compound, system, theory, remark, result
hydroxylated anatase TiO2(001) surface (4.7 terminal OH/nm²), "Mo atom (bonded to O and 4 Cl, and to O of the surface) of intact adsorbed MoOCl4, adsorbed at a surface density of 0.78 × 10¹⁴ per cm²", r2SCAN on r2SCAN+rVV10 geometries, the real surface's full reconstruction is left out, Bader atomic charge q(Mo) in the electronic ground state 2.43 e
clean Mo(110), "surface Mo atom (bonded to 10 Mo, and to O and C of the adsorbate; level with the adsorbate-free surface's top heavy atom; one of 3 alike) beside intact adsorbed Cr(CO)6, adsorbed at a surface density of 0.89 × 10¹⁴ per cm²", r2SCAN on r2SCAN+rVV10 geometries, -, "Bader atomic charge q(Mo) in the electronic ground state 0.33 e; final-state Bader charge of Mo, including the core-hole charge -0.12 e"